Calculated properties

At the r2SCAN+rVV10 level, LaMo6Te8 (R-3) shows an average Bader charge of La of 1.71 e, an average Bader charge of Mo of 0.57 e and an average Bader charge of Te of -0.64 e.